First-principles data

orthorhombic Ge2NiPd (Pmn2_1) / AM05 / average DOS within approximately ±0.2 eV of the Fermi level 0.282 states/eV per atom
cubic Pd (Fm-3m), substitutional Pt dopant (PtPd), 1-in-27 replacement / DFT (LDA) (remark: doubtful: the average over energy may be far from the value at the Fermi level itself, and can even change the other way) / average DOS within approximately ±0.4 eV of the Fermi level 1.645 states/eV per atom